Within r2SCAN meta-GGA, Na2HgSnS3Te [#8] (remark: without LO-TO splitting) is found to have a highest zone-center phonon of 345 cm⁻¹.
HfTi2InB [#123] was studied in HISS (remark: without LO-TO splitting), where its highest zone-center phonon equals 712 cm⁻¹.
Within EAM (force field), B2 CoAl [Pm-3m] (+3% biaxial strain in the (111) plane) is found to have a volume of 13.6 Å³ per atom.
NbTaV [#74] was studied in r2SCAN meta-GGA, where its formation energy equals 0.06 eV per atom.